DFT results

Task: estimate the r2SCAN result for a periodically ordered alloy containing 1 Ti_Ru per 16 Ru lattice sites in Ru (P6<sub>3</sub>/mmc) (neutral Ru<sub>15</sub>Ti supercell, space group P-6m2, uniaxial tension along [0001], all other stress components relaxed) (remark: run without spin, though a magnetic state lies lower at the highest stress).
Answer: bond length d of the most stretched Ru–Ru pair at a tensile strain of 0% 2.652 Å, bond length d of the most stretched Ru–Ru pair at a tensile strain of 1% 2.669 Å, bond length d of the most stretched Ru–Ru pair at a tensile strain of 2.5% 2.696 Å, bond length d of the most stretched Ru–Ru pair at a tensile strain of 5% 2.745 Å, bond length d of the most stretched Ru–Ru pair at a tensile strain of 7.5% 2.801 Å and bond length d of the most stretched Ru–Ru pair at a tensile strain of 10% 2.896 Å

Q: What does RPBE give for W diffusion along the coincidence interface of Ru(0001) with Ti(0001) (coincidence lattice with 16:13 surface cells, θ = 13.9°, ε(Ti) = 2.2%, 2.2%) (remark: the same calculation in r2SCAN missed its lab check; an idealized interface; metastable, as the host can rebuild around the defect)?
A: The total activation energy for diffusion along [2-1-10] is 3.36 eV, the total activation energy for diffusion along [01-10] is 3.36 eV, the activation energy in the easiest direction minus the bulk value is -1.55 eV and the effective boundary activation energy with segregation, Q<sub>gb</sub> + E<sub>seg</sub>, minus the bulk activation energy (lowest-Q direction) is -1.66 eV.

Q: What does PW6B95-D3(BJ)//ωB97X-D3(BJ) give for ReF<sub>6</sub> + HI → ReF<sub>5</sub>I + HF (gas-phase protonolysis) (remark: the same calculation in ωB97M-V missed its lab check on transition metals' reaction enthalpies; strong spin-orbit coupling is left out)?
A: The H(products) − H(reactants) at 298 K is 2.2 kJ/mol.

Q: What does r2SCAN give for Mo on W's site next to a vacancy of W in W (Im-3m) (in the lowest form on its migration path) (remark: a rival form or path lies close; the same calculation in PBEsol missed its lab check)?
A: The Ω<sub>rel</sub> is -5.7 Å3.

Task: estimate the ωB97X-D3(BJ) result for gaseous MnCp(CO)2(NH3) (name: amminedicarbonyl(cyclopentadienyl)manganese).
Answer: ∠Cp–Mn–N 121 °

Task: estimate the r2SCAN+rVV10 on rev-vdW-DF2 geometries result for an ordered monolayer of the thiol C6H6S (R-SH → RS* + H*, R = phenyl, H* on a surface anion) on bare tetragonal SrTiO3(001), TiO2-ended (4.95 molecules per nm², 3 per cell) (remark: this kind of calculation missed its lab check; such changes were mostly too negative; not every molecule is bonded to the surface; protons moved, so the layer isn't quite the equation's product).
Answer: ΔΦ (vacuum level shift, no band bending) 0.58 eV

Q: What does ωB97M-V/SMD//B3LYP-D4 give for Si–O bond cleavage in SiF<sub>3</sub>-OSiH<sub>3</sub> (a cluster model of SiO<sub>2</sub>) by H<sub>3</sub>PO<sub>4</sub> in aqueous solution (no further explicit solvent waters, etchant at 1 M, associative pathway) (remark: this method missed its lab check; the change with temperature is unreliable)?
A: The ΔG‡(80 °C, largest rise from reactants or any earlier minimum) is 65.6 kJ/mol, the decadic logarithm of the Eyring–Polanyi rate per bond in s⁻¹ at 80 °C with etchant at 1 mol dm⁻³ is 3.2, the ΔG‡(160 °C, largest rise from reactants or any earlier minimum) is 79.3 kJ/mol and the decadic logarithm of the Eyring–Polanyi rate per bond in s⁻¹ at 160 °C with etchant at 1 mol dm⁻³ is 3.4.

Task: estimate the r2SCAN on r2SCAN+rVV10 geometries result for a surface Mo atom (bonded to 10 Mo, and to Se of the adsorbate; 0.1 Å above the adsorbate-free surface's top heavy atom; one of 2 alike) beside intact adsorbed H2Se on clean Mo(110) (coverage 0.89 × 10¹⁴ cm⁻²) (remark: at best metastable, as a reacted form is lower).
Answer: ground-state QTAIM charge of Mo 0.06 e and Q<sub>Bader</sub> of Mo (final state, incl. core-hole charge) -0.38 e

Q: What does RPBE//rev-vdW-DF2 give for CoH(PF<sub>3</sub>)<sub>4</sub>* → CoH(PF<sub>3</sub>)<sub>3</sub>* + PF<sub>3</sub>* on Cl-precovered (6.4 nm⁻²) Co/Si-terminated CoSi(100) (surface cell area 1.56 nm²)?
A: The transition-state energy referenced to the vapour-phase reactant is 2.16 eV.

Task: estimate the PBE0-D3(BJ)//ωB97X-D3(BJ) result for gas-phase protolytic ligand exchange between WCl<sub>6</sub> and CH<sub>3</sub>C(O)OH forming W(CH<sub>3</sub>C(O)O)Cl<sub>5</sub> and HCl (remark: the same calculation in ωB97M-V missed its lab check on transition metals' reaction enthalpies).
Answer: H(products) − H(reactants) at 298 K 8.6 kJ/mol

Task: estimate the RPBE//rev-vdW-DF2 result for the elementary step Si<sub>2</sub>H<sub>6</sub>(ads) + Br(ads) → SiH<sub>3</sub>SiH<sub>2</sub>(ads) + HBr(ads) on tetragonal MoSi<sub>2</sub>(112) (Si termination) precovered with 6.5 Br nm⁻² (surface cell area 1.24 nm²) (remark: the layer has a lower arrangement that the search missed; the barrier may be too high, as the path starts above the reactants' lowest state; the surface itself rearranges; the layer rearranges into a higher form than its reference, and a lower one may exist).
Answer: difference in gas-referenced transition-state energy between the covered and clean surfaces (covered − clean) 2.48 eV

Q: What does DD-RSH-CAM give for Ti<sub>i</sub> in Si<sub>2</sub>CN<sub>4</sub> (Aea2) (remark: a lower state may be missing; the carriers may be the host's own; a charge may not be stable; a further charge may be stable; this method missed its lab check)?
A: The lowest stable charge state is -4 e.

Q: What does RPBE ΔSCF on r2SCAN+rVV10 geometries give for a Co atom (in C5H5Co; bonded to 5 C, and to 3 Pt of the surface) of the adsorbed product of the step Co(C5H5)(CO)* → Co(C5H5)* + CO* (earlier: CoCp(CO)2 dissociates at its bond to CO) on bare Pt(111) (coverage 0.94 per nm²) (remark: not checked against measurements; the program warned about the relaxation's electronic state; the product may have lower forms; less sure for a transition metal in a compound)?
A: The core-level Co 2p3/2 binding-energy shift (relative to Co bonded to 7 C in gaseous CoCp(CO)2, after adding the adsorbate-free surface's work function) is -2.41 eV.

Q: What does HSE06 give for one H atom captured in an O vacancy in a-AlSnZnO_x (Al:Sn:Zn = 1:2:4) (remark: a learned potential made the glass; not checked against measurements; the RPA puts such levels lower in energy; some of its traps are shallow in r2SCAN, and may ionise in a larger cell; at some sites another trap is over 1 eV lower)?
A: The σ of ε(+1/-1) over sites is 0.33 eV and the site-to-site variation (standard deviation) of the +1/-1 level, after any energetically favourable hop at each charge is 0.31 eV.

Q: What does r2SCAN give for P<sub>In</sub> in InP (net magnetization 0 μB (q = +2), 1 μB (q = +1)) (remark: from an extrapolated curve; such barriers missed their lab check, and real ones can be far lower)?
A: The classical electron-capture energy barrier from the crossing of the configuration-coordinate curves, initial charge +2 is 0.02 eV and the height of the crossing point above the initial-state minimum in the configuration coordinate diagram, hole capture at q = +1 is 0.04 eV.

Q: What does r2SCAN+rVV10 give for the band of the O-H stretch of weakly hydrogen-bonded OH bonded to Si (one mode per cell) at the reacting site after the step Si-O-H* + HfCl4 → Si-O-HfCl3* + HCl (earlier: SiCl4 binds at O-H and loses Cl as HCl, then H2O replaces the grafted group's Cl with OH, releasing HCl (three times)) on α-cristobalite SiO2(101) with 4.9 single silanols per nm² (1.6 nm² cell) (remark: such values missed their lab check in r2SCAN+rVV10; the product may have lower forms; rough for a hydrogen-bonded group)?
A: The anharmonic vibrational frequency in the Morse approximation is 3391 1/cm.

Task: estimate the harmonic transition-state theory on rev-vdW-DF2 result for the reaction Zr(CH3O)(MeCp)2(CH3)* → Zr(cyclo[C(CH2)CHCHCHCH])(CH3O)(MeCp)(CH3)* + H* on Si-terminated ZrSi2(021) (axes c < a < b) (remark: this method missed its lab check on barriers).
Answer: 200 °C forward rate constant, log10(k/s⁻¹) -0.7, 300 °C forward rate constant, log10(k/s⁻¹) 1.7, 400 °C forward rate constant, log10(k/s⁻¹) 3.3, common logarithm of the rate constant of the back reaction in s⁻¹ per site, at 300 °C and unit coverages -0.1 and log10 of the reactive uptake coefficient per gas-surface collision at T = 300 °C -6.0

Q: What does RPBE on r2SCAN geometries give for one impact of a neutral 35 eV Ar atom on Cu(111) with 9.1 nm⁻² of Cl added to the clean surface (normal-incidence trajectory aimed 0.1 Å off the centre of the widest gap between topmost atoms, 0.09 Å from Cu 0.5 Å below the top and 1.39 Å from Cu 2.5 Å below the top, slab at 0 K) (remark: not checked against measurements; the adsorbed layer starts crowded, so much of this may come from its strain's release; collision chains can meet their periodic images in this cell; one trajectory, not a mean)?
A: The net energy change of the relaxed slab plus any departed species at rest, relative to the pristine slab and the free projectile is 1.06 eV.

Q: What does r2SCAN on HSE06 geometries give for Co<sub>La</sub> in hexagonal La<sub>2</sub>O<sub>3</sub> (charge 0, spin 2, about Cs symmetry, nucleus: La with 7 O at 2.36 to 2.73 Å, 3.9 Å from the atom with the most spin, mean of 2 alike) (remark: hardly checked against measurements for such a metal; the isotropic part lacks core polarization)?
A: The isotropic HFCC for lanthanum-139 is 4.50 MHz and the lanthanum-139 axial hyperfine parameter b (with A∥ = a + 2b) is 0.91 MHz.

Q: What does RPBE-D3//r2SCAN+rVV10 give for COS adsorbate on a bare m-ZrO<sub>2</sub>(-111) slab (undissociated, 0.75 molecules/nm²) (remark: not checked against measurements)?
A: The adsorption energy, defined as E(adsorbate/surface) − E(surface) − E(free adsorbate) is -0.63 eV.

Task: estimate the HISS result for hydrogen interstitial (H_i) in amorphous In-W oxide with In:W = 14:1 (E<sub>F</sub> at CBM, ½H<sub>2</sub> as reference state, 156-atom structure no. 5) (remark: a learned potential made the glass; the activation energy is too high, to judge by measurements on In-Ga-Zn oxides).
Answer: ΔE<sub>f</sub>(min) + ΔE<sub>m</sub>(long-range) for charge state +1 0.19 eV

Task: estimate the rev-vdW-DF2//r2SCAN+rVV10 result for the reaction O-ZnCl* + H2O → O-Zn(OH)* + HCl (co-reactant's ligand exchange; following O-H* + ZnCl2 → O-ZnCl* + HCl; the grafted Zn is bonded to one O and one OH of the surface) on hydroxylated wurtzite ZnO(0001) bearing 5.6 bridging OH groups per nm² (1.08 nm² supercell) (remark: not checked against measurements; other bonds change too; the polar slab has an unscreened field; the reference surface relaxed to a lower form; the surface rearranged as it relaxed).
Answer: E<sub>rxn</sub> (non-interacting reactants to non-interacting products) 0.93 eV

Q: What does r2SCAN+rVV10 on rescaled rev-vdW-DF2 geometries give for a layer of N atoms adsorbed on the (110) surface of Al<sub>3</sub>Ti terminated by Al (10.0 N atoms per nm²) (remark: the same calculation in rev-vdW-DF2 missed its lab check on pure metals; the layer reconstructs the surface, and other reconstructions may be lower; metastable, as a structure with a displaced host atom lies over 1 eV lower)?
A: The average adsorption energy per N atom relative to NH<sub>3</sub>(g) − 3/2 H<sub>2</sub>(g), negative if exothermic is -0.35 eV.

Q: What does r2SCAN+rVV10 give for Sn_2 on clean GaAs(110) (energetically best mounded or standing shape)?
A: The shortest intracluster Sn–Sn distance is 2.75 Å, the shortest interatomic distance to Ga in the surface is 2.75 Å, the overall charge state of the cluster from Bader charge analysis is 0.24 e, the net spin magnetization of the cluster by Hirshfeld partitioning is 1.7 μ_B and the cluster–support adhesion energy, E<sub>adh</sub> (gas-phase cluster fixed in the adsorbed geometry as reference, positive for binding) is 1.81 eV.

Task: estimate the r2SCAN result for an O atom (bonded to 3 Ga; 3.56 Å from the defect) at an O vacancy holding one H (charge -1; as H on metal; the missing O was bonded to 1 In and 2 Ga; nearest metals Ga at 1.8 Å, In at 2.1 Å, Ga at 2.4 Å, In at 3.0 Å and Ga at 3.6 Å) in amorphous In-Ga oxide (In:Ga = 1:2) (remark: not checked against measurements; a learned potential made the glass; it may ionize in a larger cell; metals trap two of the electrons, and in HSE06 such forms are almost never as stable as charge +1; without the cell's charged background, about 0.2 eV higher per unit of positive charge; with the core hole its sign may differ).
Answer: initial-state O 1s core-level shift (CLS) from the mean O binding energy in the defect-free film -0.28 eV and initial-state ΔBE(O 1s) vs. the same atom without the defect -0.02 eV

Q: What does HSE06 give for a V<sub>O</sub>-V<sub>Hf</sub> pair in monoclinic HfO<sub>2</sub> (3-fold Hf-coordinated O site, mean distance 2.08 Å, total magnetic moment 2 μB for q = +2 and 1 μB for q = +1)?
A: The generalized coordinate change ΔQ, charge states +2/+1 is 3.18 amu^½ Å and the largest single-atom relaxation between charge states +2 and +1 is 0.19 Å.

Task: estimate the HSE06 result for a Zn<sub>Ga</sub>-Zn<sub>Ga</sub> pair in GaN (charge 0, spin 1, about Cs symmetry, nucleus: Ga with 4 N at 1.92 to 1.97 Å, 3.3 Å from the atom with the most spin) (remark: probably depends on the cell's size; the isotropic part lacks core polarization).
Answer: isotropic hf interaction constant a of ⁶⁹Ga -19.3 MHz and ⁶⁹Ga anisotropic hyperfine parameter b (A∥ = a + 2b) 0.61 MHz

Task: estimate the RPBE on r2SCAN+rVV10 geometries result for a shorted capacitor of tetragonal (P4mm) PbZr0.5Ti0.5O3 (001) between Au(001) electrodes (16 cation planes thick, ending in (Zr,Ti)O2 below and PbO above, ordered alloy, fcc Au strained to fit the film, abrupt single-domain model, polarized toward the top interface) (remark: the same calculation in HSE06 missed its lab check; sensitive to the k-mesh).
Answer: conduction-band offset from the electrode Fermi level (P away from the interface) 1.78 eV, Φ<sub>n</sub> (P pointing toward the interface) 0.74 eV, p-type Schottky barrier with polarisation pointing away from the interface 0.73 eV and E<sub>F</sub> − E<sub>V</sub> at the interface that the polarisation points towards 1.77 eV

Task: estimate the RPBE//r2SCAN+rVV10 result for the reaction Sn* + 4 F* + 4 HI(g) → Sn vacancy + SnI4(g) + 4 HF(g) at a top Sn atom (originally bonded to 5 O and 1 F) on fluorinated rutile SnO<sub>2</sub>(110) surface with F coverage of 9.3 nm⁻² (1.29 nm² surface cell) (remark: r2SCAN+rVV10 missed its lab check on which materials etch; sensitive to the slab's thickness).
Answer: energy change of the overall reaction per etched atom 0.24 eV

Task: estimate the r2SCAN+rVV10//rev-vdW-DF2 result for SiH<sub>3</sub>N(CH<sub>3</sub>)<sub>2</sub>* → SiH<sub>2</sub>N(CH<sub>3</sub>)<sub>2</sub>* + H* over Si-terminated CoSi<sub>2</sub>(111) in the presence of 1.3 iPr-amd per nm² (1.49 nm² cell, iPr-amd: N,N'-diisopropylacetamidinate) (remark: the same calculation in rev-vdW-DF2 missed its lab check on clean surfaces' barriers; it may split as it lands).
Answer: transition-state energy relative to the adsorbed reactant 0.44 eV

Q: What does transition-state theory on r2SCAN+rVV10 give for a single V adatom on monolayer WSe2 (remark: this method missed its lab check on barriers)?
A: The hopping rate per path in the easiest direction at 25 °C is 350000 s⁻¹, the hopping rate per path in the easiest direction at 100 °C is 1.1e+07 s⁻¹, the hopping rate per path in the easiest direction at 250 °C is 5.5e+08 s⁻¹ and the hopping rate per path in the easiest direction at 400 °C is 4.9e+09 s⁻¹.

Task: estimate the HISS result for a near-interface V_P at the Al<sub>2</sub>O<sub>3</sub>/InP(001) interface, In-terminated (2.0 Å into the InP from interface 1, the upper cation-terminated (001) face of InP against Al2O3, at a site bonded to 4 In, Fermi level at the VBM of InP, against black P) (remark: one site in one model; includes a wider rearrangement of the stack; not checked against measurements).
Answer: formation energy of the defect with charge q = +1 0.74 eV